Calculations on the reaction Ti(N(CH3)2)2Cl2* → Ti(CH3NCH2)(N(CH3)2)Cl2* + H* on Si-terminated C54-TiSi2(111) with optB88-vdW//rev-vdW-DF2 (remark: this method puts whole depositions too far uphill) yield a reaction energy at infinite separation of the adsorbed species of 0.59 eV.
Calculations on H2O* + Cl* → HCl* + OH* on CoAl(110) (Al/Co termination) with RPBE//rev-vdW-DF2 (remark: not checked against measurements) yield a reaction energy at infinite separation of the adsorbed species of 0.84 eV.
Calculations on the reaction Ru(chd)(CO)3* → Ru(cyclo[CH2CHCHCHCHCH])(CO)3* + H* on Ru(0001) precovered with 10.1 O per nm² (1.59 nm² cell, chd: 1,3-cyclohexadiene) with RPBE//rev-vdW-DF2 (remark: this method puts whole depositions too far uphill) yield a reaction energy at infinite separation of the adsorbed species of -0.32 eV.
With ωB97M-V//r²SCAN+rVV10, we obtain for the reaction [C2H3O2]* + RuCp2 → C5H5* + [C2H3O2]Ru(C5H5) (RuCp2 = bis(cyclopentadienyl)ruthenium) at a full inhibitor layer of acetic acid (bound by AcOH + OH* → C2H3O2* + H2O; 3.4 per nm²), less one molecule per cell, on amorphous SiO2 with 4.1 OH per nm² (1.45 nm² cell) (remark: not checked against measurements; one patch of a glass that a learned potential made; the slab has a lower form) a reaction energy from the separated reactants to the adsorbed products of 1.47 eV and a reaction energy from the separated reactants to the separated products of 3.00 eV.
Calculations on the H-transfer step from adsorbed Mo(CH2CHCH2)4 to the Mo(110) surface, Mo(CH2CHCH2)4* → Mo(CH2CHCH2)3(CH2CHCH)* + H* with optB88-vdW//rev-vdW-DF2 (remark: this method puts whole depositions too far uphill) yield a reaction energy at infinite separation of the adsorbed species of -4.10 eV.
Calculations on cyclo[CH2CH2CH2CH2CH2CH]* + * → cyclo[CH2CH2CH2CH2CHCH]* + H* over Cu(111) with optB88-vdW//rev-vdW-DF2 (remark: not checked against measurements) yield a reaction energy at infinite separation of the adsorbed species of -0.06 eV.
With rev-vdW-DF2, we obtain for SiI3N(CH3)2(ads) → N(CH3)2(ads) + SiI3(ads) on Si-terminated t-MoSi2(112) (remark: not checked against measurements) a reaction energy at infinite separation of the adsorbed species of -1.10 eV.
Calculations on the isomerization of adsorbed cyclo[BBB] to adsorbed open-chain BBB on the (211) surface of rhodium with r²SCAN+rVV10//rev-vdW-DF2 (remark: not checked against measurements; the surface itself rearranges; the slab's lower magnetic state isn't used) yield a reaction energy at infinite separation of the adsorbed species of -0.85 eV.
With rev-vdW-DF2//r²SCAN+rVV10, we obtain for the reaction RuO4 → RuO3* + O* at a full inhibitor layer of butanal (bound by butanal → C4H7O* + ½ H2; 5.6 per nm²) on clean TiN(100) (in-plane cell area 1.78 nm²) (remark: not checked against measurements; other bonds change too; the inhibitors move aside, over an unknown barrier) a reaction energy from the separated reactants to the adsorbed products of -5.88 eV.
Calculations on loss of the last ligand from Al(N(CH3)3)* to form Al* and N(CH3)3* on Co(0001) with optB88-vdW//rev-vdW-DF2 (remark: this method puts whole depositions too far uphill) yield a reaction energy at infinite separation of the adsorbed species of 0.35 eV.
Calculations on the reaction Zr(N(CH3)2)2* → Zr(CH3NCH2)(N(CH3)2)* + H* on Si-terminated ZrSi2(021) (axes c < a < b) with optB88-vdW//rev-vdW-DF2 (remark: this method puts whole depositions too far uphill) yield a reaction energy at infinite separation of the adsorbed species of -0.18 eV.
Calculations on the reaction HCOOH → CHO2* + H* (by C-H scission) on clean (110) facet of W (in-plane cell area 1.13 nm²) with RPBE//r²SCAN+rVV10 (remark: not checked against measurements) yield a reaction energy from the separated reactants to the adsorbed products of -1.23 eV.
With rev-vdW-DF2//r²SCAN+rVV10, we obtain for the reaction [C4H10O3Si]H* + Hf(NMe2)4 → [C4H10O3Si]Hf(NMe2)3* + HNMe2 (Hf(NMe2)4 = tetrakis(dimethylamido)hafnium) at a full inhibitor layer of butyltrihydroxysilane (bound by Si(nBu)(OH)3 + NH2* → SiC4H11O3* + NH3; 3.4 per nm²), less one molecule per cell, on amorphous Si3N4 with surface densities of 4.3 NH2 and 4.3 NH per nm² (in-plane cell area 1.16 nm²) (remark: not checked against measurements; its edge-sharing tetrahedra may be unusually reactive; one patch of a glass that a learned potential made; the reference layer relaxed to a lower form; the separated products may be too high; the slab has a lower form) a reaction energy from the separated reactants to the separated products of -1.09 eV.
Calculations on CHCHCC(C)O* + O* -> CCHCC(C)O* + OH* on Ir (211) with optB88-vdW//rev-vdW-DF2 (remark: not checked against measurements) yield a reaction energy at infinite separation of the adsorbed species of 0.39 eV.
Calculations on Ta(CH3O)2(NH)(a) + H(a) → Ta(CH3O)(NH)(a) + CH3OH(a) on an ε-TaN(10-11) slab terminated by N atoms with r²SCAN+rVV10//rev-vdW-DF2 (remark: this method puts whole depositions too far uphill) yield a reaction energy at infinite separation of the adsorbed species of 2.06 eV.
Calculations on the dissociation step *HCOOH → *HCO + *OH on the (111) facet of Ni with rev-vdW-DF2 (remark: not checked against measurements) yield a reaction energy at infinite separation of the adsorbed species of -0.20 eV.
With optB88-vdW//rev-vdW-DF2, we obtain for the reaction H2* + I* → HI* + H* on Si-terminated TaSi2(10-12) (remark: not checked against measurements; the surface itself rearranges) a reaction energy at infinite separation of the adsorbed species of 1.04 eV.
With RPBE//rev-vdW-DF2, we obtain for the reaction Al(CH3CH(CH2)CH3)3* → Al(CH3CH(CH2)CH3)2* + CH3CH(CH2)CH3* on Al-terminated Al3Ti(110) (remark: this method puts whole depositions too far uphill) a reaction energy at infinite separation of the adsorbed species of -0.72 eV.
With rev-vdW-DF2, we obtain for *Al(CH3CH(CH2)CH3)2F → *Al(CH3CH(CH2)CH3)2 + *F on γ-TiAl(110) (Al-terminated) (remark: this method puts whole depositions too far uphill) a reaction energy at infinite separation of the adsorbed species of 0.41 eV.
With optB88-vdW//rev-vdW-DF2, we obtain for the reaction SiHCl2* → SiCl2* + H* on Si-terminated CoSi2(111) (remark: not checked against measurements) a reaction energy at infinite separation of the adsorbed species of -0.09 eV.
With r²SCAN+rVV10, we obtain for the etch step *Ti + *OH + HF(g) + H2O(g) → *Ti-F + H2O(g) + H2O(g) (HF turning OH into H2O, with H2O as the proton's relay) on hydroxylated anatase TiO2(001), with 4.7 terminal OH per nm² (1.28 nm² slab cell) (remark: not checked against measurements; other bonds change too) a reaction energy from the separated reactants to the separated products of -0.42 eV, an E(adsorbed products) − E(separated reactants) of -1.53 eV and an energy change on desorption of both gaseous products of 1.11 eV.
Calculations on the reaction Ru(C6H6)(chd)* → Ru(C6H6)* + chd* on Al-terminated RuAl(100) (chd: 1,3-cyclohexadiene) with RPBE//rev-vdW-DF2 (remark: this method puts whole depositions too far uphill) yield a reaction energy at infinite separation of the adsorbed species of -2.19 eV.
Calculations on the surface reaction Ta(C2H5)(CH3)3Cl* + H* → Ta(CH3)3Cl* + C2H6* on the Al-terminated Al3Ta(110) surface with r²SCAN+rVV10//rev-vdW-DF2 (remark: this method puts whole depositions too far uphill) yield a reaction energy at infinite separation of the adsorbed species of -1.48 eV.